Computed values

PET-OMat-S (machine-learned potential) predicts that ZrHgCu2S2Te2 in C2, no. 5 (remark: without LO-TO splitting) has a top optical phonon of 340 cm-1.
DFT-PBEsol gives Zr6CO2 in P-31m, no. 162 (with the lattice vectors of Ti6CO2) a density of states within about 0.2 eV of the Fermi level of 0.777 states/eV per atom.